DFT results

C14 HfAl2 (space group P63/mmc) (biaxial ε_∥ = +1%, (0001) plane) was studied in r²SCAN, where its volume equals 17.3 A^3/atom.